When Sc<sub>3</sub>PdNi<sub>2</sub> (110) (space group P4/mmm) (9.0 Å thick) is calculated with LDA, the work function Φ is 3.74 eV.